polar orthorhombic (Pca21) ZrO2 with Mg on 6.25% of the cation sites and Ta on 12.5% of the cation sites, stress-free, one quasi-random Zr26Ta4Mg2O64 cell
functional: r2SCAN+rVV10
mean Born effective charge of Ta: 6.23 e
mean Born effective charge of Zr: 5.38 e
mean Born effective charge of Mg: 2.40 e
mean Born effective charge of O: -2.65 e